First-principles data

Calculations on As2GaIn (space group P-4m2, tetragonal) (on the lattice of InGaP2) with DFT (LDA) yield a lowest Γ-point phonon frequency excluding acoustic modes (imaginary reported as negative) of 35.04 cm⁻¹.
With GLLB-SC, we obtain for Si3GeO8 (space group Pmmm) a CBM effective mass of 0.48 m_0.
With revPBE+D3(BJ), we obtain for a 2D sheet of BiSb5Se3Te6 (+1.5% uniaxial strain along a shortest lattice vector) an IP of 4.97 eV.
Calculations on Zr2TiSnS8 (space group C2/m) (C2/m order with 33% unlike pairs) with DFT (PBE) yield a configurational energy relative to the ordered C2/m structure containing 67% unlike pairs of -19.72 meV per atom.
With LDA+SOC, we obtain for cubic perovskite NaO3Ta a calculated smallest direct gap of 2.738 eV. Experiment gives NaO3Ta (perovskite, Pnma) a band gap of 4.0 eV (powder, solid-state synthesis at 850 °C).
Calculations on BaNbO6PbZr (space group Pmm2, orthorhombic) with SevenNet-l3i5 (machine-learned potential) yield a V/N of 14.7 A^3/atom.
With DFT (PBE), we obtain for GaMnPd (space group P-62m, hexagonal) an a of 7.317 Å and a c-axis lattice parameter of 2.942 Å.
With r2SCAN+D3(BJ), we obtain for GeS2 (space group Pa-3, cubic) (remark: doubtful: it includes the strain energy of another functional's geometry) a total-energy difference E − E_I-42d of 423.8 meV per atom.
Calculations on O4SiSn (space group P21/c, monoclinic) (-2.4% biaxial strain in the (001) plane) with rigid-ion Morse (force field) yield an E_strain of 18.55 meV per atom and an avg. in-plane stress (+ = tension) of -12.83 GPa.
With DFT (r2SCAN), we obtain for BaSrHf2O6 (space group P4/mmm) (+1.5% biaxial strain in the (001) plane) an avg. in-plane stress (+ = tension) of 5.638 GPa.
With HSEsol, we obtain for cubic GeMg2 a calculated smallest direct gap of 1.712 eV. In the lab, GeMg2 (Fm-3m) shows a smallest direct gap of 1.64 eV (antifluorite, E0 transition at k = 0, tentative assignment, electroreflectance).
With LAK, we obtain for HfSnTe4 (space group P-4m2) (remark: doubtful: it includes the strain energy of another functional's geometry) a ΔHf of -0.14 eV per atom.
With SCAN, we obtain for CGeSn2 (space group P3m1, trigonal) an electronic density of states near the Fermi level (within about 0.2 eV) of 0.211 states/eV per atom.
Calculations on V3Pb (space group P63/mmc) (-1% biaxial strain in the (0001) plane) with DFT (r2SCAN) yield an a of 5.673 Å, a c-axis lattice parameter of 4.560 Å, a volumetric mass density of 9.408 g/cm^3, a mean nearest-neighbour distance of 2.579 Å, a shortest center-to-vertex distance in the V coordination polyhedron of 2.491 Å and a distance from V to its farthest first-shell neighbor of 3.182 Å.
Calculations on rock-salt NaBr (space group Fm-3m) (at 8 GPa) with GW (G₀W₀@PBE) yield a calculated energy band gap of 7.20 eV. Experiment gives NaBr (NaCl structure, Fm-3m) at ambient pressure a band gap of 7.5 eV (approximate value).
With DFT (PBE), we obtain for BiO3Ru (space group R3c, rhombohedral) (+1.5% uniaxial strain along [0001], other dimensions held) an electronic density of states near the Fermi level (within about 0.2 eV) of 0.727 states/eV per atom, an E_strain of 0.758 meV per atom and a uniaxial tensile stress (negative in compression) of 1.657 GPa.
Calculations on BC2Ta (space group P63mc, hexagonal) with r2SCAN+rVV10 yield a ΔHf of 0.45 eV per atom.
Calculations on TaVSn2S6TeSe (space group P3m1) (+2.4% biaxial strain in the (0001) plane) with rVV10 yield a calculated energy band gap of 0.00 eV.
Calculations on beta-BaCu2S2 (+2% uniaxial strain along [100]) with PET-MAD-S 1.6 (machine-learned potential) yield an E_strain of 2.959 meV per atom and a uniaxial tensile stress (negative in compression) of 2.377 GPa.
Calculations on alpha-BrNZr (+0.8% biaxial strain in the (001) plane) with r2SCAN+D3(BJ) yield an E_strain of 1.588 meV per atom and an avg. in-plane stress (+ = tension) of 1.603 GPa.
With rev-vdW-DF2, we obtain for HfSe2SnTe2 (space group Pm, monoclinic) (+1.2% biaxial strain in the (100) plane) a V/N of 29.4 A^3/atom.
Calculations on AlBGd3 (space group Pm-3m, cubic) with revPBE yield a calculated energy band gap of 0.00 eV.
Calculations on SrAu5 (space group P6/mmm) (+1.5% uniaxial strain along [0001]) with WC yield a calculated energy band gap of 0.00 eV.
With PET-OMat-S (machine-learned potential), we obtain for C2Cr3Fe3Ni2 (space group P-4m2, tetragonal) (-0.8% uniaxial strain along [110]) a V/N of 10.6 A^3/atom.